Calculated properties

When the (010) surface of Zr3AlGe2Si3 (space group Cmcm) is calculated with r²SCAN, the specific surface energy is 1.5 J/m2.
When the (210) surface of Ta10Ni2Rh3 (space group Pnnm) (no spin) is calculated with r²SCAN, the specific surface energy is 2.9 J/m2.
We ran r²SCAN on the (103) face of AuCuSi$_2$Ti$_2$ (space group Pmn2$_1$, no. 31) and found that its specific surface energy is 1.8 J/m2.
When As$_3$GeN$_4$Sr$_{12}$ (space group P2$_1$/m, no. 11) is calculated with r²SCAN, the highest magnetic moment on any atom is 0.20 Bohr magnetons, the μ_0M_s is 0.00 T, the magnitude of the spin polarisation P at the Fermi energy is 0.00 % and the FM stabilisation energy against the most favourable competing order is -8 meV per magnetic atom.
When the (211) face of tetragonal Cr$_2$FeO$_4$ is calculated with r²SCAN (remark: may be polar), the specific surface energy is 1.6 J/m2.
When Au$_8$Mg$_6$ReSc$_3$Sn$_9$ (space group Imm2, no. 44) is calculated with r²SCAN, the ρ is 8.54 g/cm3, the energy above the lowest-energy combination of other phases is 85 meV atom⁻¹, the energy of cohesion is 3.68 eV atom⁻¹ and the DOS at the Fermi level is 0.45 per eV per atom.
We ran r2SCAN+rVV10 on N$_4$P$_2$Sn (space group Cmm2, no. 35) and found that its ρ is 4.17 g/cm3, its energy above the lowest-energy combination of other phases is -157 meV atom⁻¹ and its energy of cohesion is 4.76 eV atom⁻¹.
When O$_{20}$Th$_7$Zr$_3$ (space group P$\bar{1}$, no. 2) is calculated with r²SCAN, the atomic volume is 14 Å³ per atom.